DFT results

At the PBEsol+U+V (U and V by linear response) level, MnGeN2 (I-42d) (element: Mn) shows a PBEsol+U+V max. site moment of 4.02 μB.

According to DFT (r2SCAN), UCu2Ge2 (I4/mmm) has a density of 9.91 g/cc, an energy relative to competing phases of -76 meV atom⁻¹, an energy of cohesion of 4.55 eV atom⁻¹ and a DOS at E_F of 0.37 per eV per atom.

At the r²SCAN+D4 level, MoSi2N4 (P63/mmc) shows an average volume per atom of 10 Å^3/atom.

At the r²SCAN+U level, CuMoF6 (P-1) shows an average volume per atom of 13 Å^3/atom.

According to a study of an altermagnet's splitting in HSE06 (with r²SCAN+U's k-mesh correction), Ni3(OH)2F4 (Pmn21) (remark: from a coarse k-mesh) has a mean altermagnetic spin-splitting energy calculated with the HSE06 hybrid functional of 0.018 eV.

At the DFT (r2SCAN) level, URu3B2 (P6/mmm) shows a computed energy band gap of 0.0 eV.

At the r²SCAN+rVV10 level, GdAc2O4Cl (P4/mmm) shows an average volume per atom of 19 Å^3/atom.

At the DFT (PBE) level, K2ZrS3 (Cmc21) shows a density of 2.47 g/cc, an energy relative to competing phases of -120 meV atom⁻¹ and an energy of cohesion of 4.36 eV atom⁻¹.